Formula & Space group & Case & Functional & Remark & Result \\
\hline
Co$_{4}$CuGaS$_{8}$ & #216 & holes in the valence band & HSE06 + spin-orbit coupling & - & (PF/τ)_max (300 K, abs(S) ≥ 100 μV/K) 14 ×10¹⁰ W/(m K² s) \\
Zr2Ni2InBi & I-42d & at 600 K & DFT (r2SCAN) & - & 100 × F$_{cubic}$/F$_{harmonic}$ at classical thermal displacements 18; percentage of the inverse lifetime of heat-carrying phonons due to four-phonon collisions 6; percentage of lattice thermal conductivity from wave-like tunnelling 5 \\
ordered Sr$_{0.5}$Ca$_{0.5}$AlSiN$_{3}$ & #1 & 600 K & DFT (r2SCAN) & - & κ$_{L}$ along a in a single 100 nm grain 4.1 W/m-K; κ$_{L}$ along b in a single 100 nm grain 4.4 W/m-K; phonon thermal conductivity in the c direction inside one 100 nm grain 4.2 W/m-K \\
La$_{2}$S$_{5}$Th & #62 & - & DFT (r2SCAN) & - & La a-axis RMS displacement at 298 K 0.088 Å; rms displacement of La along the b axis at 298 K 0.084 Å; La c-axis RMS displacement at 298 K 0.086 Å; Th a-axis RMS displacement at 298 K 0.081 Å; rms displacement of Th along the b axis at 298 K 0.070 Å; Th c-axis RMS displacement at 298 K 0.077 Å \\
hexagonal Fe$_{3}$Ge & - & 300 K & DFT (r2SCAN) & - & 100 × F$_{cubic}$/F$_{harmonic}$ at classical thermal displacements 18; percentage of the inverse lifetime of heat-carrying phonons due to four-phonon collisions 8; percentage of lattice thermal conductivity from wave-like tunnelling 8 \\
Ag3BiSe4 & I-42m & - & PBEsol + spin-orbit coupling & - & rms electron speed at E$_{F}$ 0.34 ×10⁶ m/s; logarithmic average phonon frequency ω$_{log}$ 5.4 meV; Allen–Dynes root-mean-square phonon frequency ω$_{2}$ 9.4 meV; Eliashberg function moment 2∫ω α²F(ω) dω 53 meV²; phonon energy at 50% of the integrated e-ph coupling strength λ 4.3 meV; maximum phonon energy 22 meV \\
BaNb8O14 & Pbam & - & DFT (r2SCAN) & - & vibrational free energy F$_{vib}$ at T = 50 K 65 meV atom⁻¹; vibrational free energy F$_{vib}$ at T = 100 K 64 meV atom⁻¹; vibrational free energy F$_{vib}$ at T = 200 K 56 meV atom⁻¹; vibrational free energy F$_{vib}$ at T = 298 K 41 meV atom⁻¹; vibrational free energy F$_{vib}$ at T = 600 K -42 meV atom⁻¹; vibrational free energy F$_{vib}$ at T = 1000 K -208 meV atom⁻¹ \\
Ba$_{3}$GeO$_{5}$ & #130 & - & DFT (r2SCAN) & - & frequency of the strongest IR mode 705 1/cm; IR intensity of the most intense mode 1030 km/mol; sum of infrared (IR) band intensities 5564 km/mol; maximum polar LO phonon wavenumber 769 1/cm \\
hexagonal BiNa$_{3}$ & #194 & electron carriers & r²SCAN + spin-orbit coupling & The undoped crystal's own electrons and holes change the coefficient by 10 μV/K or more up to 10¹⁸ per cm³ at 300 K, up to 10¹⁹ at 600 K and up to 10¹⁹ at 900 K, and the second set's often at heavier doping and lower temperature too. Those values hang on the gap, and on giving electrons and holes the same relaxation time. r2SCAN can close a real gap. HSE06 gives these bands a gap of 0.02 eV & thermoelectric power at 600 K and a carrier density of 1e+18 cm⁻³ -60 μV/K; thermoelectric power at 600 K and a carrier density of 1e+19 cm⁻³ -84 μV/K \\
BMgO$_{4}$Sc & #26 & - & DFT (r2SCAN) & - & elastic stiffness constant C$_{44}$ 107 GPa; elastic stiffness constant C$_{55}$ 51.4 GPa; elastic stiffness constant C$_{66}$ 51.6 GPa \\
Br$_{4}$MnRb$_{2}$ & #139 & - & r²SCAN+U+rVV10 & - & vibrational free energy F$_{vib}$ at T = 50 K 14 meV atom⁻¹; vibrational free energy F$_{vib}$ at T = 100 K 4 meV atom⁻¹; vibrational free energy F$_{vib}$ at T = 200 K -31 meV atom⁻¹; vibrational free energy F$_{vib}$ at T = 298 K -77 meV atom⁻¹; vibrational free energy F$_{vib}$ at T = 600 K -265 meV atom⁻¹; vibrational free energy F$_{vib}$ at T = 1000 K -575 meV atom⁻¹ \\
ordered W$_{0.25}$Mo$_{0.75}$Te$_{0.5}$Se$_{1.5}$ & #156 & 600 K & r²SCAN+rVV10 & - & 100 × F$_{cubic}$/F$_{harmonic}$ at classical thermal displacements 18; percentage of the inverse lifetime of heat-carrying phonons due to four-phonon collisions 4; percentage of lattice thermal conductivity from wave-like tunnelling 0.00 \\
AlCY & #63 & holes in the valence band & r²SCAN + spin-orbit coupling & The undoped crystal's own electrons and holes change the coefficient by 10 μV/K or more up to 10²¹ per cm³ at 300 K, up to 10²¹ at 600 K and up to 10²¹ at 900 K, and the second set's often at heavier doping and lower temperature too. Those values, of which some even have their sign reversed, hang on the overlap, and on giving electrons and holes the same relaxation time. r2SCAN can close a real gap. HSE06 gives these bands no gap & thermoelectric power at 300 K and a carrier density of 1e+18 cm⁻³ -9 μV/K; thermoelectric power at 300 K and a carrier density of 1e+19 cm⁻³ -9 μV/K; thermoelectric power at 300 K and a carrier density of 1e+20 cm⁻³ -10 μV/K; thermoelectric power at 300 K and a carrier density of 1e+21 cm⁻³ -2 μV/K \\
GeNbO$_{12}$P$_{3}$ & #161 & - & DFT (r2SCAN) & has imaginary modes; without LO-TO splitting & maximum zone-center phonon frequency (no LO-TO splitting) 1289 1/cm \\
YAlTe2 & Pm & - & r²SCAN+rVV10 & - & Te a-axis RMS displacement at 298 K 0.085 Å; rms displacement of Te along the b axis at 298 K 0.089 Å; Te c-axis RMS displacement at 298 K 0.087 Å \\
Ag2TiF6 & P42/mnm & electrons & r²SCAN + spin-orbit coupling & The electrons are so heavy that they may hop rather than move in bands, which the calculation assumes & thermoelectric power at 600 K and a carrier density of 1e+18 cm⁻³ -791 μV/K; thermoelectric power at 600 K and a carrier density of 1e+19 cm⁻³ -593 μV/K; thermoelectric power at 600 K and a carrier density of 1e+20 cm⁻³ -395 μV/K; thermoelectric power at 600 K and a carrier density of 1e+21 cm⁻³ -201 μV/K \\
Cu6TaNbTe8 & P-4m2 & at 300 K & r²SCAN+rVV10 & - & κ$_{L}$ along a in a single 100 nm grain 2.5 W/m-K; κ$_{L}$ along b in a single 100 nm grain 2.5 W/m-K; phonon thermal conductivity in the c direction inside one 100 nm grain 2.6 W/m-K \\
Pb4Zr3TiO12 & Cm & - & DFT (r2SCAN) & signs depend on the cell's orientation & optical-phonon contribution to the Pockels tensor element r$_{11}$ 11.3 pm/V; optical-phonon contribution to the Pockels tensor element r$_{42}$ -9.72 pm/V; optical-phonon contribution to the Pockels tensor element r$_{23}$ -5.10 pm/V; optical-phonon contribution to the Pockels tensor element r$_{33}$ -5.18 pm/V; optical-phonon contribution to the Pockels tensor element r$_{62}$ 3.55 pm/V; optical-phonon contribution to the Pockels tensor element r$_{53}$ 2.27 pm/V \\
BaZnAsF & P4/nmm & at 300 K & DFT (r2SCAN) & - & lattice thermal conductivity κ$_{L}$ in the a direction 4.6 W/m-K; phonon thermal conductivity along b 4.6 W/m-K; lattice thermal conductivity along the c axis 3.2 W/m-K \\
Cs$_{2}$F$_{6}$NaTl & #225 & - & DFT (r2SCAN) & - & Cs phonon band center 68 1/cm; Na phonon band center 192 1/cm; Tl phonon band center 119 1/cm; F phonon band center 220 1/cm \\
Sc4SeS3 & Cmmm & - & DFT (r2SCAN) & - & phonon energy at 50% accumulation of the 77 K electrical resistivity 16 meV \\
C$_{2}$N$_{2}$NbZr$_{3}$ & #166 & - & DFT (r2SCAN) & - & superconducting energy gap 1.5 meV; relative spread of SC gap values 43 %; London length λ$_{L}$ 42 nm; superconducting coherence length 61 nm; electronic heat capacity coefficient renormalised by electron-phonon coupling 9.9 mJ/(K² mol of formula units); spin-summed density of states at the Fermi energy 0.30 per eV per atom \\
As$_{2}$Ge$_{4}$Te$_{7}$ & #166 & - & r²SCAN+rVV10 & has imaginary modes; may be too low, without LO-TO splitting & phonon cut-off frequency ν$_{max}$ 190 1/cm \\
TiPtSi & F-43m & - & DFT (r2SCAN) & - & frequency of the strongest IR mode 256 1/cm; IR intensity of the most intense mode 1034 km/mol; sum of infrared (IR) band intensities 1035 km/mol; maximum polar LO phonon wavenumber 295 1/cm \\